Simulation summary

When the B_Si-F_C associate in 4H-SiC (4H polytype, charge +1, spin 1/2, on the hexagonal site of Si and the quasi-cubic site of C, about C1 symmetry, nucleus: B with 3 C at 1.63 to 1.64 Å, part of the defect, 3.68 Å from the atom with the most spin) is calculated with DD-PBE0 on HSE06 geometries (remark: this charge is never the stable one), the a_iso(¹¹B) is 6.32 MHz, the A_dip(¹¹B) (A∥ = A_iso + 2A_dip) is 3.40 MHz, the e²qQ/h for ¹¹B is 3.98 MHz and the site spin magnetisation (Voronoi-cell integration) is 0.051 electrons.